Simulation summary

Q: What does r2SCAN give for the (100) surface of clathrate-I Si (terminated by 2 Si, with 4 Si beneath)?
A: The workfunction is 4.62 eV.
Experimentally, Si (Fd-3m) has a work function of 4.6 eV (single crystal, (100) face, n-type, low temperature, flat band, photoemission).

Task: estimate the r2SCAN result for the (10-11) surface of rhombohedral ZnRh4Fe3 (space group R-3m) (Zn-terminated, with Rh beneath).
Answer: workfunction 4.26 eV

Q: What does r2SCAN with HSE06 band edges give for magnesium substituting for lithium (Mg_Li) in triclinic NbLi4KO5 (space group P-1) (crystallographic site 2i, (x, y, z) = (0.16, -0.0, 0.38))?
A: The ZPL (h⁺ capture at q = 0) is 4.66 eV, the lattice reorganization energy λ (h⁺ capture, initial q = 0) is 0.68 eV, the average phonon energy for hole capture in charge state 0 is 82 meV, the lower bound on the electron–phonon coupling strength (Huang–Rhys S) for hole capture at defect charge 0 is 8.3, the classical hole capture barrier (q = 0) is 5.77 eV and the vertical emission energy for radiative hole capture by the 0 state is 3.98 eV.

Task: estimate the r2SCAN result for the (100) surface of monoclinic Ag2CO3 (terminated by 2 O, with 2 Ag beneath).
Answer: surface formation energy 0.34 J/m²

Q: What does r2SCAN give for the (100) surface of tetragonal GaMnTi2 (space group P4/mmm) (terminated by 2 Ti, with MnGa beneath)?
A: The workfunction is 4.07 eV.

Q: What does r2SCAN give for the (10-11) surface of rhombohedral Zn3Mg (space group R-3m) (terminated by half a plane of Mg, with Zn beneath)?
A: The isotropic part of the surface stress tensor (positive for tension) is 1.9 N/m.

Q: What does r2SCAN give for the (110) surface of MgZn3Se4 (space group P-43m) (ending in Zn2Se2 over MgZnSe2 and, on the other side, ending in MgZnSe2 over Zn2Se2)?
A: The avg. surface energy γ_s is 0.44 J/m² and the directionally averaged mean tensile surface stress f is 0.3 N/m.

Task: estimate the r2SCAN+rVV10 with HSE06 band edges result for a tellurium-on-aluminum antisite defect (Te_Al) in tetragonal Al2SiTe (space group I-42d).
Answer: (+/0) CTL above the VBM 0.32 eV, (+/0) CTL below the CBM 1.26 eV, (0/-) CTL above the VBM 0.89 eV and (0/-) CTL below the CBM 0.69 eV

Q: What does HSE06 give for a vacant selenium site (Vac_Se) in trigonal MoSeS (space group P-3m1)?
A: The (0/-) CTL above the VBM is 0.73 eV and the (0/-) CTL below the CBM is 0.57 eV.

Task: estimate the r2SCAN result for the (001) surface of tetragonal GaMg2CuS4 (space group I-42m) (terminated by half a plane of Mg, with 2 S beneath, from the bulk band edges).
Answer: CBM depth below vacuum 4.50 eV

Task: estimate the r2SCAN result for the (001) surface of orthorhombic CoSbS (space group Pbca) (Sb-terminated, with Co beneath).
Answer: height of occupied surface states above the valence-band maximum (VBM) 0.41 eV and isotropic part of the surface stress tensor (positive for tension) 0.4 N/m

Task: estimate the HSE06 result for the complex formed by germanium substituting for yttrium and silicon substituting for yttrium (Ge_Y–Si_Y) in cubic Y2O3 (space group Ia-3).
Answer: complex binding energy for E_F at midgap (energy released on pairing) 0.54 eV and complex binding energy for neutral pair from neutral constituents (energy released on pairing) 3.13 eV

Task: estimate the r2SCAN with HSE06 band edges result for Zn vacancy in Ag2ZnSiS4 (space group Pc) (remark: further charges may be stable).
Answer: zero-phonon line for electron capture in charge state 0 2.01 eV, reorganisation energy λ for electron capture by a centre of charge 0 2.22 eV, average vibrational quantum for electron capture by a centre of charge 0 30 meV and classical ΔE_b for nonradiative electron capture at charge 0 0.00 eV

Q: What does DD-RSH-CAM give for a vacant hydrogen site (Vac_H) in trigonal CaBr2·6H2O (space group P321) (6g (0.1, 0.42, 0.1))?
A: The (+/0) CTL above the VBM is 2.40 eV, the (+/0) CTL below the CBM is 5.11 eV, the (0/-) CTL above the VBM is 2.42 eV and the (0/-) CTL below the CBM is 5.09 eV.

Q: What does r2SCAN with HSE06 band edges give for a native lithium interstitial (Li_i) in rhombohedral NbLi7O6 (space group R3) (remark: further charges may be stable; The perfect crystal gains by a distortion that a defect or a carrier set off in another calculation, so it is probably unstable at 0 K, and these numbers are for the undistorted form)?
A: The (+/0) CTL above the VBM is 4.03 eV and the (+/0) CTL below the CBM is 1.33 eV.

Q: What does r2SCAN give for the (10-11) surface of ScCrN2 (space group R-3m) (ending in half a plane of Cr over N, from the bulk band edges)?
A: The ionization potential is 4.17 eV.